Computed values

Within sX-LDA, a (11-20)-oriented Al3AsGaSb3 surface (P3m1) (film 10.7 angstroms in thickness) is found to have a calculated energy gap of 1.31 eV. AlAsGeSr2 (P21/m) was studied in r²SCAN, where its m_e* equals 0.41 m0. A neutral boron vacancy defect in B2K2Se7 (P-1) (supercell size: 44 atoms) was studied in GGA-PBEsol, where its net spin magnetisation per cell equals 1 μB and its maximum local spin moment equals 0.255 μB. Within GGA-PBEsol, the (10-10) surface of Nb2V3Al (P63/mmc) (8.4 Å film) is found to have a work function Φ of 4.08 eV.